Calculated properties

compound	system	theory	remark	result
amorphous In-Ga-O with In:Ga = 1:5	O atom (bonded to 1 In and 2 Ga; 2.99 Å from the defect) at an O vacancy with one H 2.9 Å away (charge -1; as H on metal; the missing O was bonded to 4 Ga; the metals nearest to the vacant site are Ga at 1.4 Å, Ga at 1.5 Å, Ga at 2.4 Å, Ga at 3.5 Å and Ga at 3.8 Å)	HSE06 on r²SCAN geometries	such values missed their lab check; a learned potential made the glass; metals trap two of the electrons, and in HSE06 such forms are almost never as stable as charge +1	¹⁷O quadrupolar coupling constant C_Q 6.27 MHz
amorphous In-Ga-Zn-O (In:Ga:Zn = 2:3:1)	O atom (bonded to 2 In, 1 Ga and 1 Zn; 2.84 Å from the defect) at an O vacancy holding one H (charge +1; as H on metal; the missing O was bonded to 2 In, 1 Ga and 1 Zn; nearest metals Ga at 2.1 Å, In at 2.2 Å, Zn at 2.3 Å, In at 2.9 Å and Ga at 3.5 Å)	HSE06 on r²SCAN geometries	such values missed their lab check; a learned potential made the glass	¹⁷O quadrupolar coupling constant C_Q 3.15 MHz
amorphous Ga-Zn-O with Ga:Zn = 5:1	O atom (bonded to 3 Ga at 1.81 to 2.10 Å), defect-free, quenched sample 3	DFT-r2SCAN	such values missed their lab check; a learned potential made the glass	¹⁷O quadrupolar coupling constant C_Q 5.11 MHz; quadrupolar asymmetry parameter η$_Q$ 0.62
amorphous In-Ga-O with In:Ga = 2:1	O atom (bonded to 2 In and 1 Ga; 3.91 Å from the defect) at interstitial H (charge +1; as a hydroxyl; nearest metals Ga at 2.4 Å, Ga at 2.4 Å, Ga at 2.4 Å, In at 2.8 Å and In at 2.9 Å)	DFT-r2SCAN	such values missed their lab check; a learned potential made the glass	¹⁷O quadrupolar coupling constant C_Q 5.30 MHz; quadrupolar asymmetry parameter η$_Q$ 0.68
amorphous In-Ga-Zn-O (In:Ga:Zn = 3:2:1)	O atom (bonded to 2 In and 1 Ga; 2.82 Å from the defect) at interstitial H (charge -1; as a hydroxyl; nearest metals Ga at 2.3 Å, In at 2.3 Å, In at 2.6 Å, In at 2.9 Å and Ga at 2.9 Å)	LAK on r²SCAN geometries	such values missed their lab check; a learned potential made the glass; it may ionize in a larger cell; metals trap two of the electrons, and in HSE06 such forms are almost never as stable as charge +1	¹⁷O quadrupolar coupling constant C_Q 5.33 MHz
amorphous Ga-Zn-O with Ga:Zn = 1:2	O atom (bonded to 2 Ga and 2 Zn; to 2 Ga and 1 Zn without the defect; 3.67 Å from the defect) at interstitial H (charge -1; as H on metal; nearest metals Ga at 1.7 Å, Zn at 1.7 Å, Ga at 2.6 Å, Zn at 2.9 Å and Zn at 3.3 Å)	HSE06 on r²SCAN geometries	such values missed their lab check; a learned potential made the glass; usually not the lowest form at this charge	¹⁷O quadrupolar coupling constant C_Q -2.80 MHz
amorphous In-Ga-O with In:Ga = 1:1	O atom (bonded to 1 In and 3 Ga; 2.63 Å from the defect) at an O vacancy holding one H (charge +1; as H on metal; the missing O was bonded to 2 In and 2 Ga; nearest metals Ga at 2.1 Å, In at 2.2 Å, Ga at 2.4 Å, In at 2.9 Å and In at 3.4 Å)	LAK on r²SCAN geometries	such values missed their lab check; a learned potential made the glass; the structure isn't a minimum in HSE06	¹⁷O quadrupolar coupling constant C_Q 2.21 MHz
amorphous In-Zn-O with In:Zn = 2:1	O atom (bonded to 1 In and 3 Zn; 3.13 Å from the defect) at interstitial H (charge -1; as H on metal; nearest metals Zn at 1.8 Å, In at 1.9 Å, Zn at 2.3 Å, Zn at 2.9 Å and In at 3.5 Å)	DFT-r2SCAN	such values missed their lab check; a learned potential made the glass; usually not the lowest form at this charge	¹⁷O quadrupolar coupling constant C_Q 2.06 MHz; quadrupolar asymmetry parameter η$_Q$ 0.37
amorphous In-Ga-O with In:Ga = 1:2	O atom (bonded to 2 In and 2 Ga; 3.71 Å from the defect) at an O vacancy holding one H (charge +1; as H on metal; the missing O was bonded to 1 In and 3 Ga; nearest metals Ga at 1.9 Å, Ga at 1.9 Å, Ga at 2.2 Å, In at 2.3 Å and Ga at 3.4 Å)	HSE06 on r²SCAN geometries	such values missed their lab check; a learned potential made the glass	¹⁷O quadrupolar coupling constant C_Q -2.72 MHz
amorphous In-Ga-Zn-O (In:Ga:Zn = 1:4:1)	O atom (bonded to 1 In and 3 Ga at 1.87 to 2.60 Å), defect-free, quenched sample 4	DFT-r2SCAN	such values missed their lab check; a learned potential made the glass	¹⁷O quadrupolar coupling constant C_Q 2.94 MHz; quadrupolar asymmetry parameter η$_Q$ 0.56
amorphous In-Zn-O with In:Zn = 5:1	O atom (bonded to 1 In and 3 Zn; 3.18 Å from the defect) at an O vacancy (charge 0; the missing O was bonded to 2 In and 1 Zn; nearest metals Zn at 1.7 Å, In at 2.1 Å, In at 2.5 Å, Zn at 2.7 Å and In at 3.0 Å)	LAK on r²SCAN geometries	such values missed their lab check; a learned potential made the glass; it may ionize in a larger cell	¹⁷O quadrupolar coupling constant C_Q 1.08 MHz
amorphous In-Ga-Zn-O (In:Ga:Zn = 3:1:1)	O atom (bonded to 4 In; 3.12 Å from the defect) at interstitial H (charge -1; as a hydroxyl; nearest metals Ga at 2.4 Å, In at 2.5 Å, In at 2.6 Å, Ga at 2.9 Å and In at 3.1 Å)	LAK on r²SCAN geometries	such values missed their lab check; a learned potential made the glass; it may ionize in a larger cell; metals trap two of the electrons, and in HSE06 such forms are almost never as stable as charge +1; includes a lasting rearrangement of the glass; the sign means little, as η is near 1	¹⁷O quadrupolar coupling constant C_Q 1.16 MHz
amorphous Ga-Zn-O with Ga:Zn = 2:1	O atom (bonded to 1 Ga and 2 Zn; 3.88 Å from the defect) at an O vacancy holding one H (charge -1; as H on metal; the missing O was bonded to 2 Ga and 1 Zn; nearest metals Ga at 1.8 Å, Ga at 1.9 Å, Ga at 3.1 Å, Ga at 3.1 Å and Zn at 3.3 Å)	DFT-r2SCAN	such values missed their lab check; a learned potential made the glass; metals trap two of the electrons	¹⁷O quadrupolar coupling constant C_Q 4.27 MHz; quadrupolar asymmetry parameter η$_Q$ 0.78
amorphous Ga-Zn-O with Ga:Zn = 1:1	O atom (bonded to 2 Ga and 1 Zn; 3.11 Å from the defect) at an O vacancy holding one H (charge +1; as H on metal; the missing O was bonded to 1 Ga and 2 Zn; nearest metals Zn at 2.0 Å, Ga at 2.1 Å, Zn at 2.3 Å, Ga at 2.9 Å and Ga at 3.2 Å)	HSE06 on r²SCAN geometries	such values missed their lab check; a learned potential made the glass; the sign means little, as η is near 1	¹⁷O quadrupolar coupling constant C_Q -4.00 MHz
amorphous In-Ga-Zn-O (In:Ga:Zn = 2:1:3)	O atom (bonded to 2 In, 1 Ga and 1 Zn at 1.98 to 2.30 Å), defect-free, quenched sample 3	HSE06 on r²SCAN geometries	such values missed their lab check; a learned potential made the glass	¹⁷O quadrupolar coupling constant C_Q -2.77 MHz
amorphous In-Ga-Zn-O (In:Ga:Zn = 2:1:2)	O atom (bonded to 1 In, 1 Ga and 2 Zn; 3.23 Å from the defect) at interstitial H (charge -1; as a hydroxyl; nearest metals In at 2.6 Å, In at 2.6 Å, Zn at 2.8 Å, In at 2.9 Å and Zn at 3.1 Å)	DFT-r2SCAN	such values missed their lab check; a learned potential made the glass; it may ionize in a larger cell; metals trap two of the electrons, and in HSE06 such forms are almost never as stable as charge +1	¹⁷O quadrupolar coupling constant C_Q 2.34 MHz; quadrupolar asymmetry parameter η$_Q$ 0.57
amorphous In-Zn-O with In:Zn = 1:1	O atom (neighbours Zn at 2.03 Å (which has 4 O), In at 2.18 Å (4 O), In at 2.42 Å (5 O), In at 2.42 Å (6 O); 2.07 Å from the defect) at an O vacancy (charge +2; the missing O was bonded to 1 In and 2 Zn; nearest metals Zn at 2.0 Å, Zn at 2.1 Å, In at 2.2 Å, Zn at 3.4 Å and Zn at 3.6 Å)	LAK on r²SCAN geometries	such values missed their lab check; a learned potential made the glass	¹⁷O quadrupolar coupling constant C_Q 3.91 MHz; quadrupolar asymmetry parameter η$_Q$ 0.73
amorphous Ga2O3	O atom (bonded to 2 Ga; 3.71 Å from the defect) at an O vacancy holding one H (charge +1; as H on metal; the missing O was bonded to 3 Ga; nearest metals Ga at 1.7 Å, Ga at 2.1 Å, Ga at 2.3 Å, Ga at 3.3 Å and Ga at 3.3 Å)	HSE06 on r²SCAN geometries	such values missed their lab check; a learned potential made the glass	¹⁷O quadrupolar coupling constant C_Q 6.08 MHz